Formula; Symmetry; Theory; Remark; E_f [eV per atom]
Ca2 Ge3 In1 Ir4; P-4m2; PET-OMat-S (machine-learned potential); -; -0.54
Mo3 Se6 Te2 Zr1; P3m1; LDA; doubtful: it includes the strain energy of another functional's geometry; -0.54
Y2Pt4MgGa; P-3m1; PET-OMat-S (machine-learned potential); -; -1.04
Hf1 Sb1 Te4; C2/m; r2SCAN+D3(BJ); -; -0.50
Ir7 Zr1; Fm-3m; PBEsol; -; -0.35
Ba2CoCuN2; Pmmm; r2SCAN; doubtful: it includes the strain energy of another functional's geometry; -0.44
C4 Cr2 Ta1 W1; C2/m; PBEsol; -; -0.07
Al1 Au1 Ni1 Pd3; P-6m2; LAK; doubtful: it includes the strain energy of another functional's geometry; -0.15
Mn7CuN2; P4/mmm; r2SCAN; doubtful; -0.27
PdNi2AuIn6; Pm; SevenNet-0 (machine-learned potential); -; -0.23
Al1 La2 O2; I4/mmm; LDA; -; -2.43
Sc3Hf2TaIr6; Cmmm; PBEsol; -; -0.85
Co3 Fe5 Ni1 Pt1; P4mm; LDA; doubtful: it includes the strain energy of another functional's geometry; 0.02
HfZr4C4P; I4/mmm; LDA; doubtful: it includes the strain energy of another functional's geometry; -0.96
Al5 Cu2 Ni2 Pt1; P4mm; r2SCAN; -; -0.55
Li3AgI4; Amm2; r2SCAN; -; -1.24
TlGa3Al3Sb7; R3m; HSE06; doubtful: it includes the strain energy of another functional's geometry; -0.20
ordered Zr0.8Ti0.2N; C2/m; BLYP; doubtful: it includes the strain energy of another functional's geometry; -1.58
Fe1 O8 Sn2 Ta1; Immm; PBEsol; not the ground state; -1.92
Co1 Ge1 Si1 Y1; Cmcm; PET-OMat-S (machine-learned potential); -; -0.76
In1 La2 Pb3 Pt4; P-4m2; PBEsol; -; -0.57
MgZnSn; P63/mmc; r2SCAN; -; 0.00
In2 S1 Si1 Te2; I4mm; PBEsol; -; -0.16
Bi2 Mg1 O6; Cmmm; r2SCAN; -; -1.37